First-principles data

Calculations on AlAsTe [#198] with DFT (r2SCAN) yield a distance between the nearest aluminum and arsenic atoms of 2.57 Å and a distance between the nearest arsenic and tellurium atoms of 2.59 Å.

Calculations on Mg3AgBi [P21/m] with DFT (r2SCAN) yield a distance between the nearest magnesium and silver atoms of 2.67 Å and a distance between the nearest magnesium and bismuth atoms of 3.02 Å.

Calculations on Cs5Au4Cl [#71] with DFT (r2SCAN) yield a distance between the nearest cesium and chlorine atoms of 3.51 Å and a distance between the nearest cesium and gold atoms of 3.61 Å.

Calculations on C18H20B2F6MnN12Sb [#2] with r2SCAN+rVV10 yield a distance between the nearest carbon and hydrogen atoms of 1.08 Å, a distance between the nearest boron and hydrogen atoms of 1.20 Å, a distance between the nearest carbon and nitrogen atoms of 1.34 Å, a distance between the nearest antimony and fluorine atoms of 1.89 Å and a distance between the nearest manganese and nitrogen atoms of 1.97 Å.